Calculated properties

tungsten disilicide (WSi2) (space group Pnma) (under biaxial strain of +1.6% in the (001) plane, other dimensions fixed) was studied in PET-OMat-S (machine-learned potential), where its strain energy Es equals 9.971 meV/atom and its avg. in-plane stress (+ = tension) equals 6.691 GPa. In2GaAl5N8 (space group Cm) was studied in GGA-PBEsol, where its cell volume per atom equals 11.7 Å³ per atom. AgAu2In (space group Cmc2_1) was studied in SevenNet-0 (machine-learned potential) (remark: doubtful: it relaxed to a cell whose proportions differ from the given one's by over 8%), where its incompressibility equals 78 GPa. Within rVV10, 2H-tantalum ditelluride is found to have a N(E) within ~0.2 eV of EF of 0.996 states/eV per atom and an energy relative to the 1T phase of -3.71 meV/atom. Experiment gives unstrained HgS (F-43m) a refractive index of 3.37 (at 589 nm, cation coordination 4, mean if anisotropic). beta-mercuric sulfide ([110] axis strained by +3.6%, remaining dimensions unchanged) was studied in HLE16, where its energy at which optical absorption first reaches 10 per micrometre equals 1.929 eV, its reflectance R at λ = 589 nm equals 23.32 %, its refractive index at 589 nm equals 2.744, its extinction coefficient at 589 nm equals 0.544, its refractive index at 193 nm equals 1.618 and its extinction coefficient at 193 nm equals 0.054. Within GGA-PBEsol, Ba2Zn2Se3S (space group Pm) is found to have a cell volume per atom of 33.3 Å³ per atom. Within PET-OMat-S (machine-learned potential), Zn6STe5 (space group P3m1) is found to have a second-order elastic constant C44 of 17.64 GPa, a Voigt-Reuss-Hill Poisson ratio ν_VRH of 0.301, a polycrystalline longitudinal elastic wave velocity vl of 3.703 km/s, a polycrystalline shear wave velocity of 1.974 km/s and a ΘD (elastic) of 216.3 K. Within r2SCAN+SOC, BaSr2Hg4 (space group Immm) (remark: doubtful: it includes the strain energy of another functional's geometry) is found to have a formation energy from the elements of -0.64 eV atom⁻¹. La2AlLuO6 (space group Pm) (+2% uniaxial strain along [001]) was studied in GGA-PBEsol (remark: doubtful), where its mh* (harmonic average over directions) equals 2.213 m0. Within PET-OMAD-S (machine-learned potential), Rb2Ag2ZrSe4 (space group C222) (at 2 GPa) is found to have a cell volume per atom of 27.0 Å³ per atom. Ba2Zn2GeSn (space group P-6m2) (ε_[0001] = +1.5%, uniaxial) was studied in GGA-PBEsol (remark: doubtful), where its strain energy Es equals 1.096 meV/atom. Within AM05+U, La3FeAl2O9 (space group Cmmm) (ε_[010] = +1.6%, uniaxial) is found to have a max. atomic spin moment ms of 4.310 μ_B.